* SrLa2Cu2ZnTe3Se3 (Cm): a fit to the RPA's screening (on r2SCAN's bands) screening wave vector 1.20 Å⁻¹
* Hg8ZnTe9 (C2): a fit to the RPA's screening (on r2SCAN's bands) screening wave vector 1.18 Å⁻¹
* MgP2 (P41212): a fit to the RPA's screening (on r2SCAN's bands) screening wave vector 1.16 Å⁻¹
* NaLaTi2O6 (R3): a fit to the RPA's screening (on r2SCAN's bands) screening wave vector 1.42 Å⁻¹
* Si2P2H7 (P-1): a fit to the RPA's screening (on r2SCAN's bands) screening wave vector 1.13 Å⁻¹
* MgAlSbTe (P3m1): a fit to the RPA's screening (on r2SCAN's bands) screening wave vector 1.10 Å⁻¹
* ordered Mg0.25Zn0.75Se (P-43m): a fit to the RPA's screening (on r2SCAN's bands) screening wave vector 1.20 Å⁻¹
* Li4Sr2YAlSiN6 (Cm): a fit to the RPA's screening (on r2SCAN's bands) screening wave vector 1.34 Å⁻¹
* In2P3N7 (P-421m): a fit to the RPA's screening (on r2SCAN's bands) screening wave vector 1.44 Å⁻¹
* MgPdUO6 (P312): a fit to the RPA's screening (on r2SCAN's bands) screening wave vector 1.41 Å⁻¹
* NaGaO2 (R-3m): a fit to the RPA's screening (on r2SCAN's bands) screening wave vector 1.44 Å⁻¹
* Cu3Be2B3Te8 (Pc): a fit to the RPA's screening (on r2SCAN's bands) screening wave vector 1.24 Å⁻¹
* AlBO3 (C2/c): a fit to the RPA's screening (on r2SCAN's bands) screening wave vector 1.58 Å⁻¹
* ordered In0.875Ga0.125S (Pm): a fit to the RPA's screening (on r2SCAN's bands) screening wave vector 1.24 Å⁻¹
* K3VO4 (P213): a fit to the RPA's screening (on r2SCAN's bands) screening wave vector 1.34 Å⁻¹
* Ba2CdSeO6 (Fm-3m): a fit to the RPA's screening (on r2SCAN's bands) screening wave vector 1.43 Å⁻¹
* Cu2AlBTe4 (I-4): a fit to the RPA's screening (on r2SCAN's bands) screening wave vector 1.21 Å⁻¹
* cristobalite-like GeSe2 (I-42d): a fit to the RPA's screening (on r2SCAN's bands) screening wave vector 1.18 Å⁻¹
* LiMgGeO2(BO3) (Pbam): a fit to the RPA's screening (on r2SCAN's bands) screening wave vector 1.47 Å⁻¹
* AgTiO2F (I4/mcm): a fit to the RPA's screening (on r2SCAN's bands) screening wave vector 1.44 Å⁻¹
* ordered Mg0.25Zn0.75O (Cm): a fit to the RPA's screening (on r2SCAN's bands) screening wave vector 1.38 Å⁻¹
* TlAlO2 (R32): a fit to the RPA's screening (on r2SCAN's bands) screening wave vector 1.28 Å⁻¹
* Dy4Cu6S9 (P-3m1): a fit to the RPA's screening (on r2SCAN's bands) screening wave vector 1.29 Å⁻¹
* tetragonal SrC2 (I4/mmm): a fit to the RPA's screening (on r2SCAN's bands) screening wave vector 1.32 Å⁻¹
* TlGaO3 (Pnma): a fit to the RPA's screening (on r2SCAN's bands) screening wave vector 1.43 Å⁻¹
* Rb3TlF4 (Pm-3m): a fit to the RPA's screening (on r2SCAN's bands) screening wave vector 1.29 Å⁻¹
* Ag4HgGe2S7 (Cc): a fit to the RPA's screening (on r2SCAN's bands) screening wave vector 1.24 Å⁻¹
* TbAgSe2 (Pnma): a fit to the RPA's screening (on r2SCAN's bands) screening wave vector 1.24 Å⁻¹
* β-Ga2Se3: a fit to the RPA's screening (on r2SCAN's bands) screening wave vector 1.19 Å⁻¹
* ordered In0.5Al0.5N (Pna21): a fit to the RPA's screening (on r2SCAN's bands) screening wave vector 1.36 Å⁻¹
* Lu7GeNb7WO32 (P1): a fit to the RPA's screening (on r2SCAN's bands) screening wave vector 1.43 Å⁻¹
* ordered Hg0.75Zn0.25F (P21/c): a fit to the RPA's screening (on r2SCAN's bands) screening wave vector 1.27 Å⁻¹